DFT results

GGA-PBEsol run on GaRuMg2(10-10) surface [No. 194], film thickness 11.2 Å finished: E_vac − EF = 3.72 eV
r²SCAN run on GaTi6N(11-20) surface [No. 148], film thickness 7.7 Å finished: E_vac − EF = 3.70 eV
r²SCAN run on GaRh2La2(110) surface [No. 64], film thickness 5.1 Å finished: E_vac − EF = 3.13 eV
HSE06 run on Zn2Rh2Sr(100) surface [No. 139], film thickness 8.5 Å finished: E_vac − EF = 3.63 eV
optB88-vdW run on BiAu2Sr2(110) surface [No. 65], film thickness 13.5 Å (remark: doubtful) finished: E_vac − EF = 2.99 eV
HISS run on NiPt4Fe4(100) surface [No. 139], film thickness 4.0 Å finished: E_vac − EF = 4.15 eV
GGA-PBEsol run on V2Nb2C3(001) surface [No. 12], film thickness 10.0 Å finished: E_vac − EF = 3.85 eV
OFR2 run on HfTiNbSn [P4mm], (110) surface, 12.3 Å film finished: E_vac − EF = 4.36 eV
GGA-PBEsol run on Sc2ZnGa [Fm-3m], (110) surface, 4.7 Å film finished: E_vac − EF = 3.68 eV
MS0 run on PtTaSe3Te [No. 8], ultrathin sheet, 1-layer-thick film (remark: doubtful) finished: E_vac − EF = 4.28 eV
GGA-PBEsol run on ZnTi2Ge3(010) surface [No. 38], film thickness 5.5 Å (remark: doubtful: the cells may differ in a second way, such as a distortion that only some of them made, so their differences needn't come from the stated change) finished: E_vac − EF = 4.49 eV
r2SCAN+D3(BJ)-ATM run on SnSb3Te6, Cl incorporated on the Te sublattice (site 3 of 6) in a sheet, 1 out of 12 (remark: doubtful) finished: E_vac − EF = 4.93 eV
HSE12 run on Al2InPd8(100) surface [No. 12], film thickness 6.4 Å finished: E_vac − EF = 4.61 eV
optPBE-vdW run on Pt2SnTaSe8 [No. 6], ultrathin sheet, 1-layer-thick film finished: E_vac − EF = 5.30 eV
r²SCAN run on Al2Pt4LaMg(11-20) surface [No. 166], film thickness 6.4 Å finished: E_vac − EF = 4.01 eV
r²SCAN run on Ga2In2STe3(11-20) surface [No. 160], film thickness 8.3 Å finished: E_vac − EF = 4.53 eV
r2SCAN+rVV10 run on CaSc4Zn5 [P4/mmm], (101) surface, 9.9 Å film finished: E_vac − EF = 3.53 eV
rSCAN run on RuAl2 [Fddd], (001) surface, 11.0 Å film finished: E_vac − EF = 4.60 eV
GGA-PBEsol run on CuCoRu, slab model of the (10-10) surface, ≈9 Å thick, Cu → Pd substitution at the outermost Cu sites finished: E_vac − EF = 4.80 eV
LDA run on Nb3TiC2P2(11-20) surface [No. 156], film thickness 6.5 Å finished: E_vac − EF = 4.23 eV
r²SCAN run on MoZrGe(100) surface [No. 62], film thickness 7.0 Å finished: E_vac − EF = 2.87 eV
HSE06 run on Sn2Ir2Ba, slab model of the (010) surface, ≈12-Å-thick layer with the outermost Sn substituted by Pb, indices in the ordered crystal's lattice basis finished: E_vac − EF = 3.69 eV
GGA-PBEsol run on FeZr2Si2(010) surface [No. 12], film thickness 3.9 Å finished: E_vac − EF = 4.23 eV
HSE06 run on AlAgY(11-20) surface [No. 187], film thickness 9.1 Å (remark: doubtful: the cells may differ in a second way, such as a distortion that only some of them made, so their differences needn't come from the stated change) finished: E_vac − EF = 3.83 eV